TiWB2 (space group Pmc21), (010) surface, 4.5 Å film by MS-PBEl (remark: doubtful: it includes the strain energy of another functional's geometry) => surface energy γ 3.96 J/m2
(010) CrMoAs₂ surface (space group Pmc2₁, no. 26), 6.2 Å film by DFT (PBEsol) => surface energy γ 2.50 J/m2
(110) Ba₄Mg₅Y surface (space group P4/mmm, no. 123), 5.8 Å film by r2SCAN meta-GGA => surface energy γ 0.48 J/m2
(010) Rb₂Cu₂ZrS₄ surface (space group C2/m, no. 12), 7.6 Å film by HSE06 hybrid DFT => surface energy γ 0.41 J/m2
(010) ordered In₀.₆Ga₀.₄P surface (space group Imm2, no. 44), 10.1 Å film by r2SCAN+D3(BJ)-ATM => surface energy γ 0.89 J/m2
(110) BaCuSn surface (space group C2/m, no. 12), 16.6 Å film by DFT (PBEsol) => surface energy γ 0.82 J/m2
(100) BaPdCuSb₂ surface (space group P4/nmm, no. 129), 4.7 Å film by r2SCAN meta-GGA => surface energy γ 0.63 J/m2
LaPd4Sn2 (space group P42/mnm), (001) surface, 8.5 Å film by DFT (PBEsol) => surface energy γ 1.39 J/m2
BaCaAu2As2 (space group P-3m1), (11-20) surface, 8.9 Å film by MS1 (remark: doubtful: it includes the strain energy of another functional's geometry) => surface energy γ 0.76 J/m2
(010) Cs₂BaCd₂Te₄ surface (space group C2/m, no. 12), 4.7 Å film by PET-OMat-S (machine-learned potential) => surface energy γ 0.18 J/m2
(10-10) Sc₆ZnTe₂ surface (space group P-62m, no. 189), 6.7 Å film by HSE06 hybrid DFT (remark: doubtful: it includes the strain energy of another functional's geometry) => surface energy γ 0.88 J/m2
Pb4CdS5 (space group I4/m), (001) surface, 5.9 Å film by DFT (PBEsol) => surface energy γ 0.19 J/m2
(100) ScRu₂Ga₂ surface (space group P4/mbm, no. 127), 10.6 Å film by DFT (PBEsol) => surface energy γ 2.31 J/m2
Au6Cu5 (space group Immm), (001) surface, 17.8 Å film by HSEsol (remark: doubtful: it includes the strain energy of another functional's geometry) => surface energy γ 1.30 J/m2
(110) ZrNi₂Sn surface (space group Fm-3m, no. 225), 4.4 Å film by BEEF-vdW => surface energy γ 1.51 J/m2
(010) YIrSi surface (space group Pnma, no. 62), 6.3 Å film by HSEsol (remark: doubtful: it includes the strain energy of another functional's geometry) => surface energy γ 2.10 J/m2